First-principles data

r2SCAN meta-GGA gives La2Sr3BaO6 [C2] a mean density of states in a window of roughly ±0.4 eV centred on EF of 0.268 states/eV per atom and a mixing enthalpy with respect to Immm Ba2LaO3 and Immm Sr2LaO3 of 5.976 meV atom⁻¹.